Compound & Space group & System & Functional & Result \\
\hline
Zr2HfN3 & No. 164 & - & DFT (r2SCAN) & DOS within ~0.2 eV of EF 0.300 states/eV per atom \\
Al4HfZrC5 & No. 160 & (0001) plane strained biaxially by -3% & WC & DOS within ~0.4 eV of EF 0.152 states/eV per atom \\